Simulation summary

•Si≡(Ge,O,Si) dangling bond near the interface of the HfO2/SiO2/Si0.5Ge0.5(001) stack with the Si0.5Ge0.5 strained to Si, 0.7 Å into the Si0.5Ge0.5 from interface 1, the upper (001) face of Si0.5Ge0.5 against SiO2, total charge 0, reaction: Si• + NH3 → Si-NH2 + H
functional: r²SCAN + harmonic transition-state theory
remark: one path at one site in one model; the released atom ends up bonded, not free; only H's modes are counted; no tunnelling; not checked against measurements
factor by which the forward reaction is faster with hydrogen than with deuterium at 125 °C: 8.4
factor by which the forward reaction is faster with hydrogen than with deuterium at 400 °C: 3.3
factor by which the reverse reaction is faster with hydrogen than with deuterium at 125 °C: 3.7
factor by which the reverse reaction is faster with hydrogen than with deuterium at 400 °C: 2.2

outward F diffusion at NiAl(100) (Al-terminated), F coverage 1.5 nm⁻², lowest-energy subsurface site (depth ≤ 2.15 Å) → lowest-energy adsorption site
functional: r²SCAN+rVV10 + harmonic transition-state theory on rescaled rev-vdW-DF2 geometries and vibrations
remark: not checked against measurements
lg(k/s⁻¹) at 200 °C: 6.2
lg(k/s⁻¹) at 300 °C: 7.4
lg(k/s⁻¹) at 400 °C: 8.2

an SnS-type monolayer of Pb2SeTe (Pb and Se above, Pb and Te below), relaxed from a polar start
functional: r²SCAN+rVV10
remark: not checked against measurements
min. Pb-Se bond length (Pb CN 5): 2.80 Å
distance from 5-coordinate Pb to its farthest Se neighbor: 3.41 Å
min. Pb-Te bond length (Pb CN 5): 3.00 Å
distance from 5-coordinate Pb to its farthest Te neighbor: 3.24 Å

adsorbate-free W(110), C atom (bonded to 3 H and C) of intact adsorbed butanal, at a coverage of 0.88/nm²
functional: RPBE ΔSCF on r²SCAN+rVV10 geometries
remark: its lab check passed, but had no case like this; the hole is probably overscreened in this small cell
C 1s BE (vs. EF, one-point calibration to experiment): 285.13 eV

amorphous mixed oxide of indium, gallium and zinc in the atomic proportions 3:1:2, O atom (bonded to 1 In, 1 Ga and 1 Zn; 3.33 Å from the defect) at interstitial H (charge -1; as H on metal; nearest metals Ga at 1.7 Å, In at 1.9 Å, In at 2.3 Å, Zn at 3.2 Å and Ga at 3.5 Å)
functional: LAK on r²SCAN geometries
remark: such values missed their lab check; a learned potential made the glass; usually not the lowest form at this charge
C_Q(¹⁷O): 3.32 MHz

Hf0.5Zr0.5O2-on-SiO2 dielectric stack on the (001) surface of silicon, O atom (bonded to 2 Hf at 1.97 to 2.31 Å and 1 Zr at 2.16 Å; 3.5 Å from the defect's centre; 2.3 Å into the amorphous Hf0.5Zr0.5O2 from the SiO2/Hf0.5Zr0.5O2 interface nearest the channel's lower face) at interstitial H (charge -1; 4.4 Å into the amorphous Hf0.5Zr0.5O2 from the SiO2/Hf0.5Zr0.5O2 interface nearest the channel's lower face) in a stack
functional: HSE06
remark: one small model of the interface; includes a wider rearrangement of the stack
ground-state IAO charge of O: -0.77 e

α-cristobalite SiO2(101) with a single-silanol density of 4.9 nm⁻², band of the rock of CH3 bonded to Mo (mixed with the Mo-C stretch of CH3 bonded to Mo; the lower in wavenumber of 2 such; one mode per cell) at the reacting site after the step O-MoCl4* + AlMe3 → O-MoMeCl3* + AlMe2Cl (earlier: MoCl5 binds at O-H and loses Cl as HCl), computational cell 1.6 nm² in area
functional: rev-vdW-DF2
remark: not checked against measurements; the product may have lower forms
infrared intensity I⊥ (per cell, field perpendicular to the surface plane): 4.0 km/mol

oxygen vacancy near the interface of silicon (001) with HfO2, 6.5 Å into the amorphous HfO2 from interface 1, the upper (001) face of Si against HfO2, total charge 0, reaction: the O vacancy + H2 → 2 H on its cations
functional: r²SCAN
remark: one path at one site in one model; the H2 is bound to the site; a doubtful saddle; no saddle lies above both ends; not checked against measurements
reverse reaction barrier: 1.96 eV

near-interface Ge dangling-bond defect backed by one Ge and two Si at SiO2 on relaxed Si0.5Ge0.5(001), 1.4 Å into the Si0.5Ge0.5 from interface 1, total charge 0, reaction: Ge-Cl + H2O → Ge-OH + HCl
functional: RPBE
remark: one path at one site in one model; an end point may not be fully relaxed; not checked against measurements
EFS − EIS: 0.79 eV

the aqueous cleavage of the Si-O bond of Si(OH)2F-OH by water (helped by H3PO4), 3 further explicit waters, etchant at 1 mol/L, associative path
functional: ωB97M-V/C-PCM//B3LYP-D4
remark: this method missed its lab check
relative Gibbs energy of the pre-reactive complex (25 °C, separated reactants as zero): 15.1 kJ mol⁻¹
Gibbs free energy of the first transition state (Si-O bond formation) relative to the separated reactants at 25 °C: 34.4 kJ mol⁻¹
ΔG of the first intermediate (adduct) vs. separated reactants at 25 °C: 31.4 kJ mol⁻¹
relative Gibbs energy of the adduct INT2 (25 °C, separated reactants as zero): 53.1 kJ mol⁻¹
ΔG(TS3, H transfer) vs. separated reactants at 25 °C: 62.0 kJ mol⁻¹
Gibbs energy ΔG at 25 °C of the third intermediate (an adduct) referenced to infinitely separated reactants: 31.0 kJ mol⁻¹

the reaction CH3CH(CH3)OH* → CH3CH(CH3)O* + H* on Rh(111) precovered with 1.9 (Cp) per nm², 1.57 nm² cell
functional: RPBE//rev-vdW-DF2
remark: the reactant is unbound in this method, so this means little
activation energy from the adsorbed reactant: 0.88 eV

Pca2₁ Hf0.5Zr0.5O2 with 12.5% Ho on cation sites, compensated by vacancies on 3.12% of O sites, σ = 0, Hf14Zr14Ho4O62 SQS (one configuration), monodomain, direction 1 = longest axis, direction 3 = +P defined from the fluorite structure
functional: HSE06
remark: not checked against measurements
elastic tensor component C11: 315 GPa
elastic tensor component C22: 386 GPa
elastic tensor component C33: 389 GPa
elastic tensor component C23: 130 GPa
elastic tensor component C13: 101 GPa
elastic tensor component C12: 133 GPa